Simulation summary

According to r2SCAN, an excess carbon atom in a-W<sub>2</sub>N (averaged over the simulated samples) (remark: not checked against measurements; the glass itself settled at a site, which makes this unsure; a learned potential made the glass) has a zero-point correction to the activation energy of diffusion of -0.02 eV.

At the r2SCAN level, an extra C atom in amorphous Ta36Si14N50 (mean over cells) (remark: not checked against measurements; the glass itself settled at a site, which makes this unsure; a learned potential made the glass) shows a zero-point correction to the activation energy of diffusion of -0.02 eV.